Calculated properties

Formula, System, Method, Remark, out-of-plane polar cation–anion displacement in cation layer 13 [Å], out-of-plane polar cation–anion displacement in cation layer 14 [Å], out-of-plane polar cation–anion displacement in cation layer 15 [Å], out-of-plane polar cation–anion displacement in cation layer 16 [Å]
metal-ferroelectric-metal stack of (001)-oriented P4mm KNbO₃ and Ir(001) electrodes at zero bias, "16 cation planes thick, ending in NbO₂ below and KO above, fcc Ir strained to fit the film, abrupt single-domain model, polarized toward the top interface, planes counted from the interface that the polarization points away from", r2SCAN+rVV10, not checked against measurements, 0.15, 0.07, 0.18, -0.25